wurtzite GaAs (space group P63mc) was studied in GLLB-SC, where its me* equals 0.05 m₀. When GaAs (F-43m) is measured, the electron mass is 0.068 m_e (Γ valley).

Within GGA-PBE, Al2Ga2P3As (space group Pm, #6) (2:2 superlattice) is found to have a me* of 0.33 m₀.